Calculated properties

- TiBeP2 (space group P3m1): r2SCAN meta-GGA ρ 3.20 g/cm³, energy above the lowest-energy combination of other phases 155 meV/atom, cohesive energy of the solid 4.49 eV atom⁻¹, electronic DOS g(EF) 0.18 per eV per atom
- NiP2S6 (space group P2): r²SCAN+rVV10 ρ 2.65 g/cm³, energy above the lowest-energy combination of other phases 93 meV/atom, cohesive energy of the solid 3.61 eV atom⁻¹
- YTeBr (space group P2_1/m): r²SCAN+D4 ρ 4.59 g/cm³, energy above the lowest-energy combination of other phases 48 meV/atom
- CaMg2TeBr4 (space group P-3m1): r²SCAN+D3 ρ 3.89 g/cm³, energy above the lowest-energy combination of other phases 42 meV/atom
- Nb2OCl7 (space group Fmm2): r²SCAN+rVV10 ρ 2.54 g/cm³, energy above the lowest-energy combination of other phases 51 meV/atom, cohesive energy of the solid 4.31 eV atom⁻¹
- PbCdGeS4 (space group I-4): r²SCAN+rVV10 ρ 5.20 g/cm³, energy above the lowest-energy combination of other phases 34 meV/atom, cohesive energy of the solid 3.55 eV atom⁻¹
- ZnAl2GeN4 (space group I-42m): r²SCAN+rVV10 ρ 4.77 g/cm³, energy above the lowest-energy combination of other phases 11 meV/atom, cohesive energy of the solid 5.08 eV atom⁻¹
- Nb8Pd (space group Fmmm): GGA-PBEsol ρ 9.14 g/cm³, electronic DOS g(EF) 1.17 per eV per atom
- LaMgSiB3 (space group P4/mmm): r2SCAN meta-GGA ρ 4.19 g/cm³, energy above the lowest-energy combination of other phases 31 meV/atom, cohesive energy of the solid 5.37 eV atom⁻¹, electronic DOS g(EF) 0.14 per eV per atom
- NaTl6 (space group P-6m2): r2SCAN meta-GGA ρ 9.54 g/cm³, energy above the lowest-energy combination of other phases 63 meV/atom, cohesive energy of the solid 1.93 eV atom⁻¹, electronic DOS g(EF) 0.49 per eV per atom
- La2CoGaO6 (space group R-3), spin-restricted: r²SCAN+U ρ 7.34 g/cm³
- SrInAsO (space group P6_3mc): r2SCAN meta-GGA ρ 5.25 g/cm³, cohesive energy of the solid 4.16 eV atom⁻¹